{"compound": "wurtzite-structure Al₀.₇₅Sc₀.₂₅N with 6.25% anion-site occupancy by oxygen and 2.08% charge-compensating metal-site vacancies", "system": "(0001) film at -2% biaxial strain, one quasi-random Al35Sc12N45O3 cell, uniform polarization reversal through the layered hexagonal structure", "method": "r2SCAN+rVV10", "spontaneous polarization (half the charge switched along c) [μC/cm²]": 123.7, "mean travel of the anions relative to the cations [Å]": 1.183, "effective charge of an anion over its travel [e]": -2.87}